Calculated properties

Within GGA-PBEsol, SrCu2Sn (R-3m) is found to have a DOS near EF (about ±0.2 eV) of 0.299 states/eV per atom, an average Fermi velocity of 7.408 10⁵ m/s, an arithmetic mean of the Voigt and Reuss shear moduli of 29.15 GPa, a Young's modulus E in the Hill approximation of 74.43 GPa, a c11 of 137.6 GPa and a c12 of 60.68 GPa.
Within r2SCAN+SOC, the (100) surface of α-WB (I41/amd) (4.7 Å film) is found to have a DOS near EF (about ±0.2 eV) of 0.535 states/eV per atom.
Ni₂CuAl₂ (R3m, no. 160) was studied in HSE, where its DOS near EF (about ±0.2 eV) equals 0.299 states/eV per atom.
Within GGA-PBEsol, a (001)-oriented PdAuBi₄ surface (P2₁/c, no. 14) (d_slab = 10.2 Å) is found to have a DOS near EF (about ±0.2 eV) of 0.476 states/eV per atom.
Within r²SCAN, a (110)-oriented TaNb₂W₃ surface (P4/mmm, no. 123) (d_slab = 9.1 Å) is found to have a DOS near EF (about ±0.2 eV) of 0.763 states/eV per atom.
FePd₂Ni₆ (C2/m, no. 12) was studied in GGA-PBEsol, where its DOS near EF (about ±0.2 eV) equals 1.125 states/eV per atom, its near-EF spin polarization equals -70.14 %, its arithmetic mean of the Voigt and Reuss shear moduli equals 92.67 GPa, its Young's modulus E in the Hill approximation equals 243.2 GPa, its largest local magnetic moment (spin contribution) equals 2.938 μ_B and its Voigt-Reuss-Hill Poisson ratio ν_VRH equals 0.312.
a (010)-oriented Sc₂ZrCoCu₂Al₃ surface (Amm2, no. 38) (d_slab = 5.7 Å) was studied in TM, where its DOS near EF (about ±0.2 eV) equals 0.902 states/eV per atom.
a (100)-oriented TiPd₃ surface (I4/mmm, no. 139) (d_slab = 3.9 Å) was studied in HSEsol, where its DOS near EF (about ±0.2 eV) equals 0.544 states/eV per atom.
Within r²SCAN, a (100)-oriented MgNiSi surface (P4/nmm, no. 129) (d_slab = 5.8 Å) (remark: doubtful) is found to have a DOS near EF (about ±0.2 eV) of 0.442 states/eV per atom.
a (110)-oriented Z-phase TaCrN surface (P4/nmm, no. 129) (d_slab = 8.5 Å) was studied in GGA-PBEsol, where its DOS near EF (about ±0.2 eV) equals 0.429 states/eV per atom.
a (110)-oriented Ge₄C surface (C2/m, no. 12) (d_slab = 10.8 Å) was studied in BEEF-vdW, where its DOS near EF (about ±0.2 eV) equals 0.179 states/eV per atom.
Within r²SCAN, a film, in (101) orientation, of Sc₅Cu₄Al (t_film ≈ 13 Å, surface ∥ parent {510}_cubic, outermost Cu → Au) is found to have a DOS near EF (about ±0.2 eV) of 0.659 states/eV per atom, a near-EF spin polarization of 0.54 % and a largest local magnetic moment (spin contribution) of 0.344 μ_B.
Within HSE06+D3(BJ), a freestanding sheet of Hf₃Se₂ (I4/mmm, no. 139) (3 ML) is found to have a DOS near EF (about ±0.2 eV) of 0.242 states/eV per atom.
a (101̄0)-oriented Zr₂MoB₆ surface (P6/mmm, no. 191) (d_slab = 18.6 Å) was studied in r2SCAN+SOC, where its DOS near EF (about ±0.2 eV) equals 0.386 states/eV per atom.
YScCu₂ (P4/mmm, no. 123) was studied in vdW-DF-cx, where its DOS near EF (about ±0.2 eV) equals 0.649 states/eV per atom and its average Fermi velocity equals 4.363 10⁵ m/s.
TaV₂Si₆ (C222, no. 21) was studied in r2SCAN+SOC, where its DOS near EF (about ±0.2 eV) equals 0.450 states/eV per atom.
a (100)-oriented HfMoN₂ surface (Pnma, no. 62) (d_slab = 10.9 Å) was studied in BLYP, where its DOS near EF (about ±0.2 eV) equals 0.367 states/eV per atom.
A (010) film of Sc3Ta2NbC6 (about 14 Å thick ({11-20} on the underlying hexagonal axes), with Y for the outermost Sc) was studied in r²SCAN, where its DOS near EF (about ±0.2 eV) equals 0.175 states/eV per atom.
a (100)-oriented Hf₂Nb₃TiC₆ surface (C2/m, no. 12) (d_slab = 4.8 Å) was studied in GGA-PBEsol, where its DOS near EF (about ±0.2 eV) equals 0.571 states/eV per atom.
TbNiSb₂ (P4/nmm, no. 129) was studied in GGA-PBEsol, where its DOS near EF (about ±0.2 eV) equals 1.949 states/eV per atom, its near-EF spin polarization equals -69.28 % and its largest local magnetic moment (spin contribution) equals 5.852 μ_B.
Within GGA-PBEsol, Y₃C (R3̄m, no. 166) is found to have a DOS near EF (about ±0.2 eV) of 1.073 states/eV per atom and an average Fermi velocity of 1.930 10⁵ m/s.
a (101̄0)-oriented Ag₅Cu₄ surface (P3̄m1, no. 164) (d_slab = 9.6 Å) was studied in r²SCAN, where its DOS near EF (about ±0.2 eV) equals 0.266 states/eV per atom.
ZrTi₄Ir (C2/m, no. 12) was studied in HSE03, where its DOS near EF (about ±0.2 eV) equals 0.701 states/eV per atom.
Within r²SCAN, a (001)-oriented GdScGe surface (I4/mmm, no. 139) (d_slab = 15.5 Å) is found to have a DOS near EF (about ±0.2 eV) of 0.563 states/eV per atom, a near-EF spin polarization of 70.35 % and a largest local magnetic moment (spin contribution) of 7.046 μ_B.